We ran HSE on a regular Si-Si bond with added H and F near the interface of SiO2 on Si0.75Ge0.25(001) strained to Si (1.6 Å into the Si0.75Ge0.25 from interface 1) (remark: one site in one model; its depth differs with its charge; not checked against measurements) and found that its reaction energy for passivation exchanging atoms with gas-phase H2 and F2, Fermi level at mid-gap of Si0.75Ge0.25, exothermic negative is -3.68 eV and its passivation reaction energy (negative if exothermic) from HF (Fermi level at mid-gap of Si0.75Ge0.25) is -0.78 eV.
When a regular Si-Si bond with added H and F near the interface of SiO2 on Si(001) (model 3) (1.6 Å into the Si from interface 1) is calculated with r²SCAN (remark: one site in one model; its depth differs with its charge; not checked against measurements), the passivation reaction energy (negative if exothermic) exchanging atoms with H2 molecules and F2 molecules at a Fermi level at mid-gap of Si is -3.85 eV and the passivation reaction energy (negative if exothermic) from HF (Fermi level at mid-gap of Si) is -1.03 eV.